- orthorhombic Co$_2$RuGeSi$_2$ in No. 38: MS-PBEl mean density of states in a window of roughly ±0.2 eV centred on E$_F$ 0.228 states/eV per atom, DOS spin polarization near E$_F$ 34.40 %, largest on-site spin moment 0.963 Bohr magnetons
- trigonal NbHf$_2$Se$_2$Te$_4$ in No. 156: MN12-SX mean density of states in a window of roughly ±0.2 eV centred on E$_F$ 0.261 states/eV per atom